When Si replacing P in hexagonal SrIn2P2 in P63/mmc, no. 194 is calculated with DFT-HSE06, the (0/1-) level relative to the valence band maximum is 0.01 eV and the (0/1-) level's depth below the conduction band minimum is 1.01 eV.

When Sb on Sn's site in HfSnS3 in Pnma is calculated with r²SCAN+rVV10 with HSE06 band edges (remark: further charges may be stable), the (1+/1-) level relative to the valence band maximum is 1.56 eV and the (1+/1-) level's depth below the conduction band minimum is 0.11 eV.

When F replacing O in monoclinic Zn4V2O9 in P21, no. 4 (2a site at (0.01, 0.18, 0.08)) is calculated with DFT-HSE06, the (1+/0) level relative to the valence band maximum is 2.58 eV and the (1+/0) level's depth below the conduction band minimum is 1.41 eV.

When a Se self-interstitial in trigonal ordered ZnSe0.5S0.5 in P3m1, no. 156 is calculated with r²SCAN with HSE06 band edges, the (1+/0) level relative to the valence band maximum is 0.48 eV, the (1+/0) level's depth below the conduction band minimum is 2.18 eV, the (0/2-) level relative to the valence band maximum is 2.43 eV and the (0/2-) level's depth below the conduction band minimum is 0.23 eV.

When O on P's site in Cd2Sn2SbP3 in C2 (site 2b at 0 0.77 0.5) is calculated with DFT-HSE06, the (1+/1-) level relative to the valence band maximum is 0.54 eV and the (1+/1-) level's depth below the conduction band minimum is 0.27 eV.

We ran r²SCAN with HSE06 band edges on antisite B on the N sublattice in tetragonal Mg3BN3 in P4/mmm, no. 123 (2g site at (0, 0, 0.33)) (remark: further charges may be stable) and found that its (1-/2-) level relative to the valence band maximum is 0.75 eV and its (1-/2-) level's depth below the conduction band minimum is 0.51 eV.

We ran DFT-r2SCAN on F replacing O neighboring Si replacing Hf in monoclinic ordered Hf0.5Zr0.5O2 in Pc, no. 7 (chemically ordered alloy) and found that its (1+/1-) level relative to the valence band maximum is 4.21 eV.

We ran r²SCAN+rVV10 with HSE06 band edges on a vacant Th site in orthorhombic TlCuThSe3 in Cmcm, no. 63 (remark: further charges may be stable) and found that its (2+/0) level relative to the valence band maximum is 0.08 eV, its (2+/0) level's depth below the conduction band minimum is 2.18 eV, its (3-/4-) level relative to the valence band maximum is 0.98 eV and its (3-/4-) level's depth below the conduction band minimum is 1.27 eV.